Simulation summary

Compound  Case  Functional  Remark  E_seg relative to a substitutional site in bulk Al3Sc (negative if bound) [eV]
W in place of Sc at the Σ = 3 (112) symmetric tilt grain boundary (tilt axis [1-10]) in L1_2 Al3Sc  Sc substitutional site, 3.5 Å off the boundary plane, 1 solute/1.64 nm²  r2SCAN  not checked against measurements  -0.62